Calculated properties

Compound & System & Theory & Remark & Ionisation energy (mean of both faces) [eV] & Electron affinity E$_{vac}$ − E$_C$ (avg. of both sides) [eV] & Computed E$_g$ (counting any surface states) [eV] \\
\hline
M-phase (P21/c) ZrO$_2$ (111) film with 5 layers of metal ions and vacuum on both sides & under +1.5% biaxial strain, clean surfaces & r²SCAN+rVV10 & not checked against measurements; the k-mesh can miss a band edge & 7.04 & 2.82 & 4.2 \\